Computed values

Q: What does r2SCAN ΔSCF on r2SCAN+rVV10 geometries give for a surface Hf atom (bonded to 6 O, and to N of the adsorbate; 1.7 Å below the adsorbate-free surface's top heavy atom) beside the adsorbed product of the step O-H* + O-Hf(NEtMe)3* → (O)2Hf(NEtMe)2* + HNEtMe (earlier: Hf(NEtMe)4 binds at O-H and loses NEtMe as HNEtMe) on (1̄11)-oriented monoclinic HfO₂ after surface hydroxylation (2.3 × 10¹⁴ terminal and 2.3 × 10¹⁴ bridging OH groups/cm²) (0.76 nm⁻² coverage) (remark: its lab check passed, but had no case like this; the product may have lower forms; less sure for a transition metal in a compound)?
A: The Hf 4f7/2 BE shift from the substrate signal is 0.01 eV, the Hf 4f7/2 initial-state shift vs. the substrate line is 0.05 eV and the core-hole screening contribution to the Hf 4f7/2 BE shift relative to the substrate signal is -0.04 eV.

Task: estimate the rev-vdW-DF2 with spin-orbit coupling result for monolayer GaSe-type AlS on a polar monolayer of CuInP2S6 (√3×√3 on 1×1 cells, rotated by 30°, the polar layer strained to fit, the polar layer's dipole towards GaSe-type AlS, which lies on its side with the Cu) (remark: not checked against measurements).
Answer: calculated energy band gap 1.58 eV

Task: estimate the HSE result for cation-codoped polar orthorhombic ZrO₂ containing Ca (3.12% of cation sites) and Mo (3.12% of cation sites) (no applied stress, random alloy modelled by one Zr₃₀CaMoO₆₄ SQS, single-domain, axis convention: 1 the longest axis, 3 parallel to P on the fluorite-referenced branch) (remark: not checked against measurements).
Answer: stiffness matrix element C11 258 GPa, stiffness matrix element C22 366 GPa, stiffness matrix element C33 363 GPa, stiffness matrix element C23 114 GPa, stiffness matrix element C13 64 GPa and stiffness matrix element C12 93 GPa

Q: What does ωB97M-V/SMD//B3LYP-D4 give for the reaction of NH₂OH, via its O atom, with the TiO₂ cluster model Ti(OH)₃-OTi(OH)₃ that breaks the Ti–O bond in aqueous solution (1 M etchant, +3 explicit H2O, direct reaction, no adduct formed) (remark: this method missed its lab check; rough, as its top isn't a saddle; a lower path may exist; the metal has fewer neighbors than in many solids, so may react far more easily than its film; the metal may hold too few waters; ωB97M-V's barriers on metals are below measured ones; forms with a further bridge, which can be much lower, were left out)?
A: The gas-phase ΔE_el part of the activation Gibbs energy at 25 °C is 48.3 kJ mol⁻¹, the implicit solvation contribution to the free energy barrier at 25 °C is -10.0 kJ mol⁻¹, the zero-point correction to the Gibbs free energy barrier at 25 °C is 1.8 kJ mol⁻¹, the thermal enthalpy contribution to ΔG‡ at 25 °C is -2.5 kJ mol⁻¹ and the entropy correction (-TΔS) to the Gibbs activation energy at 25 °C is 4.3 kJ mol⁻¹.

Q: What does RPBE//rev-vdW-DF2 give for CH3CHO adsorbed on Mo(110) (remark: the same calculation in rev-vdW-DF2 missed its lab check)?
A: The E_ads (negative if bound) is -1.13 eV and the formation energy relative to CH₄(g), H₂O(g) and H₂(g) is 1.57 eV.

Q: What does r2SCAN+rVV10 give for RuO4 adsorbed on bare θ-TaN(0001), ending in Ta (coverage 1.12 per nm², reacted: split into Ru (on Ta) and 4 × O (on Ta), 4 Ru-O bonds opened) (remark: this method missed its lab check; the surface is metastable, as it has a lower form; other products may be lower)?
A: The reactive adsorption energy E_ads vs. gas-phase adsorbate (more negative = stronger binding) is -20.39 eV.

Q: What does PBEsol on r2SCAN+rVV10 geometries give for a polar o-phase (Pca21) ZrO₂ (010) film with 2 layers of metal ions and vacuum on both sides (c-axis polarization, 2 H₂O added to each side of the slab, in-plane cell area 27 Å²) (remark: not checked against measurements; sensitive to the arrangement of H)?
A: The vacuum-level difference ΔE_vac between the two sides (absolute value) is 0.00 eV.

Task: estimate the rev-vdW-DF2//r2SCAN+rVV10 result for BuOH adsorbed on α-cristobalite SiO2(101) with 4.9 single silanols per nm² (coverage 0.61 per nm², intact) (remark: the same calculation in r2SCAN+rVV10 missed its lab check).
Answer: adsorption energy E_ads (negative = exothermic) -0.92 eV

Q: What does rev-vdW-DF2 on r2SCAN+rVV10 geometries give for the reaction Ti-O + HF → Ti-F + H-O of one molecule with one Ti-O bond in amorphous TiO2 (at one 1.95 Å bond picked as typical, with the attacked Ti bonded to 6 O, and the leaving O to 3 Ti at angles of 107° and 135° to the bond) (remark: the same calculation in r2SCAN+rVV10 missed its lab check on reaction energies; a learned potential made the glass; other bonds change too; the search is unsure in glasses with a metal; the molecule splits at another bond first; the attacked bond doesn't fully break)?
A: The energy of the product minus that of the free molecule plus the empty glass is 0.28 eV.

Task: estimate the r2SCAN+rVV10 result for the reaction NH3(g) → N(surface) + 3/2 H2(g) on NiAl(110) surface carrying 13.0 adsorbed nitrogen atoms per nm², with no adsorbates beforehand (0.92 nm^2 surface supercell) (remark: this method missed its lab check; a rebuilt layer, which a real surface needn't reach).
Answer: avg. reaction energy, zero to current coverage 0.35 eV

Task: estimate the GGA-PBEsol result for an arsenic-on-zinc substitution in wurtzite ZnO [P6₃mc] (defect charge of +1) (remark: rough, as it relaxed to another structure than r2SCAN's; that move may be an artifact of one k-point).
Answer: d(As–O) for the 2 closest O atoms 1.89 Å, As–O distance (3rd nearest O atom) 1.92 Å and distance between As and its 4th closest O neighbour 2.33 Å

Task: estimate the r²SCAN result for glide on (111) with slip vector 1/2[11̄0] in AlSb [F4̄3m] (shuffle plane, 2% in-plane biaxial compression) (remark: not checked against measurements).
Answer: unstable stacking energy, atoms relaxed only perpendicular to the fault plane 957 mJ/m², fractional slip displacement at the energy maximum, relaxed only along the plane normal 0.5 and peak restoring shear stress from the GSFE curve, normal-only relaxation 7.64 GPa